DFT results

With r2SCAN meta-GGA, we obtain for Pb6SSe3Te2 (space group C2/m) a lowest optical phonon at the zone centre (negative if imaginary) of -50.54 cm⁻¹. Calculations on Pt2HfS3Se3 (space group Cm) with HISS+SOC yield a calculated smallest direct gap of 1.923 eV.